Computed values

At the B3LYP-D4/C-PCM level, the fifth intermediate in the aqueous cleavage of the Si-N bond of Si(NH2)F2-NH2 (a cluster model of silicon nitride) by acid hydrolysis with H3O⁺ (3 further explicit waters, etchant at 1 mol/L, associative path; at this point: adduct) shows a Si-N distance (bond to the leaving group) of 1.930 Å.

At the B3LYP-D4/C-PCM level, the first transition structure in the reaction where the H₂PO₄⁻ anion cleaves the Si–N bond of Si(OH)₃–NH₂ (a molecular model of silicon nitride) in water (3 further explicit waters, etchant at 1 mol/L, associative path; at this point: Si-O forms) shows a Si-N distance (bond to the leaving group) of 1.866 Å, a magnitude of the imaginary frequency of 54 cm-1, a Si-O distance (forming bond) of 2.630 Å and an angle between the forming bond and the bond to the leaving group of 179 degrees.

According to B3LYP-D4/C-PCM, the third transition state of NH₂O⁻ attack on the silicon nitride model cluster Si(OH)₃-NH₂ in aqueous solution (Si–N cleavage pathway) (3 further explicit waters, etchant at 1 mol/L, associative path; at this point: H transfer) has a Si-N distance (bond to the leaving group) of 2.025 Å and a magnitude of the imaginary frequency of 718 cm-1.

At the B3LYP-D4/C-PCM level, the fourth intermediate in the aqueous cleavage of the Si-N bond of SiF3-N(SiH3)2 (a cluster model of silicon nitride) by water (helped by ethylenediamine) (3 further explicit waters, etchant at 1 mol/L, associative path; at this point: adduct) shows a Si-N distance (bond to the leaving group) of 2.059 Å.

According to ωB97X-D3(BJ), the gas-phase reaction Si(CH3)3(NHSi(CH3)3) + cyclo[OSiH2OSiH2] → Si(CH3)3(NHSiH2OSiH2OSi(CH3)3) (second reactant: a molecular model of a siloxane ring of two Si; surface modeled: silica) has a Si-N distance (reacting bond in the first reactant) of 1.73 Å, a Si-N Mayer bond order (reacting bond in the first reactant) of 1.08, a Hirshfeld charge on the Si at the reaction site in the first reactant of 0.42 e, a Si-O distance (reacting bond in the second reactant) of 1.68 Å, a Si-O Mayer bond order (reacting bond in the second reactant) of 1.06 and a Hirshfeld charge on the Si at the reaction site in the second reactant of 0.5 e.

According to B3LYP-D4/C-PCM, the first Si-N cleavage intermediate (silicon nitride cluster model Si(NH₂)₂(OH)-NHSiH₃, etching species OH⁻, aqueous) (3 further explicit waters, etchant at 1 mol/L, associative path; at this point: adduct) has a Si-N distance (bond to the leaving group) of 1.763 Å.

According to B3LYP-D4/C-PCM, the third transition state in the aqueous cleavage of the Si-N bond of Si(OSiH3)(NH2)2-NHSiH3 (a cluster model of silicon oxynitride) by F⁻ (3 further explicit waters, etchant at 1 mol/L, associative path; at this point: Si-N breaks) has a Si-N distance (bond to the leaving group) of 3.033 Å and a magnitude of the imaginary frequency of 40 cm-1.

At the ωB97X-D3(BJ) level, the reactant complex of the gas-phase reaction Si(CH3)2(N(CH3)2)2 + SiH3OH → Si(CH3)2(OSiH3)(N(CH3)2) + HN(CH3)2 (singlet; second reactant: a molecular model of a lone silanol, in its smallest model; surface modeled: silica) shows a Si-N distance (bond that the reaction breaks) of 1.77 Å, a Si-N Mayer bond order (bond that the reaction breaks) of 0.93, a H-O distance (bond that the reaction breaks) of 0.99 Å, a H-O Mayer bond order (bond that the reaction breaks) of 0.85, a Si-O distance (bond that the reaction forms) of 3.68 Å and a Si-O Mayer bond order (bond that the reaction forms) of 0.03.

At the B3LYP-D4/C-PCM level, the third intermediate in the aqueous cleavage of the Si-N bond of Si(NH2)(OH)2-N(SiH3)2 (a cluster model of silicon nitride) by HF2⁻ (3 further explicit waters, etchant at 1 mol/L, associative path; at this point: adduct) shows a Si-N distance (bond to the leaving group) of 2.059 Å.

At the B3LYP-D4/C-PCM level, the fifth intermediate in the aqueous cleavage of the Si-N bond of Si(NH2)3-NHSi(CH3)3 (a cluster model of SiCN) by HF with H3O⁺ (3 further explicit waters, etchant at 1 mol/L, its parts already together, associative path; at this point: adduct) shows a Si-N distance (bond to the leaving group) of 1.962 Å.

At the B3LYP-D4/C-PCM level, the first transition state in the aqueous cleavage of the Si-N bond of Si(NH2)F2-NHSiH3 (a cluster model of silicon nitride) by OH⁻ (3 further explicit waters, etchant at 1 mol/L, associative path; at this point: Si-O forms and H transfer) shows a Si-N distance (bond to the leaving group) of 1.685 Å, a magnitude of the imaginary frequency of 56 cm-1, a Si-O distance (forming bond) of 2.788 Å and an angle between the forming bond and the bond to the leaving group of 80 degrees.

According to B3LYP-D4/C-PCM, the second transition state in the aqueous cleavage of the Si-N bond of Si(NHSiH3)2(OH)-NHSiH3 (a cluster model of silicon nitride) by water (helped by H3PO4) (3 further explicit waters, etchant at 1 mol/L, associative path; at this point: H transfer) has a Si-N distance (bond to the leaving group) of 2.042 Å and a magnitude of the imaginary frequency of 978 cm-1.

According to B3LYP-D4/C-PCM, the fourth transition state in the aqueous cleavage of the Si-N bond of Si(NH2)F2-N(SiH3)2 (a cluster model of silicon nitride) by HF with H3O⁺ (3 further explicit waters, etchant at 1 mol/L, its parts already together, associative path; at this point: H transfer) has a Si-N distance (bond to the leaving group) of 1.990 Å and a magnitude of the imaginary frequency of 345 cm-1.

At the B3LYP-D4/C-PCM level, the fourth transition state in the aqueous cleavage of the Si-N bond of Si(NH2)3-NH2 (a cluster model of silicon nitride) by water (helped by H2SO4) (3 further explicit waters, etchant at 1 mol/L, its parts already together, associative path; at this point: Si-N breaks) shows a Si-N distance (bond to the leaving group) of 3.012 Å and a magnitude of the imaginary frequency of 48 cm-1.

At the B3LYP-D4/C-PCM level, the first intermediate in the aqueous cleavage of the Si-N bond of Si(NH2)2F-NHSiH3 (a cluster model of silicon nitride) by two HF (3 further explicit waters, etchant at 1 mol/L, its parts already together, associative path; at this point: adduct) shows a Si-N distance (bond to the leaving group) of 1.720 Å.

According to B3LYP-D4/C-PCM, the third intermediate in the aqueous cleavage of the Si-N bond of Si(NH2)F2-NH2 (a cluster model of silicon nitride) by water (helped by H3PO4) (3 further explicit waters, etchant at 1 mol/L, associative path; at this point: adduct) has a Si-N distance (bond to the leaving group) of 1.921 Å.